Simulation summary

Q: What does DFT-r2SCAN give for a neutral Te vacancy (site 1 of 3) in a sheet of WMoSeTe3 (36-atom cell, from the pure elements)?
A: The formation enthalpy is 2.5 eV.

Q: What does PET-OMAD-S (machine-learned potential) give for a V_{Pd}× center (site 2 of 5) in Pd14InSb in P4/mmm (32-atom cell, from the pure elements)?
A: The formation enthalpy is 1.3 eV.

Task: estimate the r2SCAN+rVV10 result for a Ti_{Hf}× center (next to 3 S and 3 Se) in ordered Hf0.5Ti0.5S0.25Se1.75 in P3m1 (36-atom cell, from the pure elements) (remark: doubtful: it includes the strain energy of another functional's geometry).
Answer: formation enthalpy 0.9 eV

Q: What does DFT-PBEsol give for a Nb_{Al}× center in YNb2Al4 in I4/mmm (28-atom cell, from the pure elements)?
A: The formation enthalpy is 1.4 eV.